Task: estimate the r²SCAN+rVV10 result for tetragonal SnF2.
Answer: ΔEQ(¹¹⁹Sn) 1.78 mm/s

Task: estimate the r²SCAN result for F6 Hg3 Sn1 Te2 (space group P-3m1).
Answer: ΔEQ(¹¹⁹Sn) 0.24 mm/s